Simulation summary

An F atom (in F4HOW; bonded to W; one of 4 alike) of the adsorbed product of the step O-WF5* + H2O → O-WF4(OH)* + HF (earlier: WF6 binds at O-H and loses F as HF) on low-cristobalite SiO<sub>2</sub> (101) facet terminated by single silanols at 4.9/nm² (coverage = 0.61/nm2) was studied in r2SCAN on r2SCAN+rVV10 geometries (remark: the product may have lower forms; less sure, as electrons probably drifted into a level that the hole pulls down), where its Bader charge of F with the core hole (hole charge included) equals 0.06 e and its gain in QTAIM electron population of the adsorbate due to the core hole (exaggerates the charge transfer) equals 0.25.